Simulation summary

formula  space group  method  real part ε1 of the complex permittivity for 633 nm light  ε″(633 nm)
orthorhombic AlV3B4  Pmmm, No. 47  r2SCAN  9.9  21
monoclinic Sn4Ni5Sr2  C2/m, No. 12  r2SCAN  -3.8  12
LuIr2  Fd-3m  r2SCAN  -2.2  40
La2In3Sn  Pmm2  r2SCAN  -1.1  15
tetragonal Au4Ca3Ba  P4/mmm, No. 123  r2SCAN  -3.5  4.8
orthorhombic GaLa12Si5  Immm, No. 71  r2SCAN  -2.8  21
monoclinic Hf8C2N3  C2/m, No. 12  r2SCAN  1.5  15
Th6AsSe2S3  C2/m  r2SCAN  -8.5  5.6
hexagonal Bi3Sn3Sr2  P-62m, No. 189  r2SCAN+rVV10  16  26
trigonal AgInS2 (silver indium sulfide)  P3m1, No. 156  r2SCAN+rVV10  6.9  1.5
ScZrRuCu  F-43m  r2SCAN  -1.1  18
tetragonal ZrScS  P4/nmm, No. 129  r2SCAN  1.4  11